DFT results

At the MACE-MPA-0+D3(BJ) (machine-learned potential) level, a neutral Hf vacancy in HfZrO4 in P-4m2 (24-atom cell, from the pure elements) shows a defect formation enthalpy ΔH_f of 16.47 eV. According to MACE-MPA-0 (machine-learned potential), a neutral vacancy on the O sublattice (site 3 of 3) in theta-aluminum(III) oxide (supercell of 30 atoms, under oxygen-rich conditions) has a defect formation enthalpy ΔH_f of 7.89 eV. At the SevenNet-l3i5 (machine-learned potential) level, a neutral vacancy on the W sublattice in a sheet of WSeTe (36-atom host supercell, chemical potentials taken from the elemental phases) shows a defect formation enthalpy ΔH_f of 1.47 eV. According to PBEsol, a neutral H interstitial in Pb5Sn2S4Se3 in C2 (28-atom cell, from the pure elements) has a defect formation enthalpy ΔH_f of 1.42 eV. At the PBE level, a neutral In-on-Al antisite in In3GaAl2P6 in P-4m2 (24-atom cell, from the pure elements) shows a defect formation enthalpy ΔH_f of 0.81 eV. According to LDA, a neutral vacancy on the Cu sublattice in tetragonal Al3Cu2Co in P4/mmm, No. 123 (24-atom host supercell, chemical potentials taken from the elemental phases) (remark: doubtful: it includes the strain energy of another functional's geometry) has a defect formation enthalpy ΔH_f of 0.46 eV. According to PBE, a neutral vacancy on the As sublattice in tetragonal Al2SbAs in P-4m2, No. 115 (32-atom host supercell, chemical potentials taken from the elemental phases) has a defect formation enthalpy ΔH_f of 3.92 eV. According to MS2, a neutral Pb vacancy in PbSiGe2 in R3m (28-atom cell, from the pure elements) (remark: doubtful: it includes the strain energy of another functional's geometry) has a defect formation enthalpy ΔH_f of 0.38 eV. At the PBE level, a neutral vacancy on the Si sublattice in stishovite (silicon(IV) oxide) in P42/mnm, No. 136 (+1.2% biaxial (001) strain, 24-atom supercell, Si-rich conditions) shows a defect formation enthalpy ΔH_f of 13.38 eV. At the optB86b-vdW level, neutral interstitial H in tetragonal anhydrous lithium hydroxide in P4/nmm, No. 129 (48-atom host supercell, chemical potentials taken from the elemental phases) (remark: doubtful: it includes the strain energy of another functional's geometry) shows a defect formation enthalpy ΔH_f of 2.60 eV. At the PBE level, a neutral vacancy on the Cu sublattice (site 1 of 2) in tetragonal AlGaCu2S4 in I-4, No. 82 (+2.25% biaxial (001) strain, 32-atom supercell, elemental reference states) shows a defect formation enthalpy ΔH_f of 0.78 eV. At the PBEsol level, a neutral H interstitial in orthorhombic dipotassium nickel tetrafluoride in Fmmm, No. 69 (28-atom host supercell, chemical potentials taken from the elemental phases) shows a defect formation enthalpy ΔH_f of 1.59 eV. According to r2SCAN+rVV10, neutral interstitial F in orthorhombic Al2KRbF8 in Cmmm, No. 65 (24-atom host supercell, chemical potentials taken from the elemental phases) (remark: doubtful: it includes the strain energy of another functional's geometry) has a defect formation enthalpy ΔH_f of 0.85 eV. At the r²SCAN level, a neutral Ar interstitial in Cu2ZnGeTe4 in I-4 (under +0.8% of biaxial strain in the (001) plane, 40-atom cell, from the pure elements) (remark: doubtful: it includes the strain energy of another functional's geometry) shows a defect formation enthalpy ΔH_f of 3.42 eV. At the PBEsol+D3 level, a neutral vacancy on the O sublattice in trigonal barium metaantimonate in P-31m, No. 162 (27-atom host supercell, chemical potentials taken from the elemental phases) (remark: doubtful: it includes the strain energy of another functional's geometry) shows a defect formation enthalpy ΔH_f of 3.84 eV. At the PBE level, a neutral H interstitial in hcp aluminium in P63/mmc, No. 194 (48-atom host supercell, chemical potentials taken from the elemental phases) (remark: doubtful: it includes the strain energy of another functional's geometry) shows a defect formation enthalpy ΔH_f of 0.75 eV.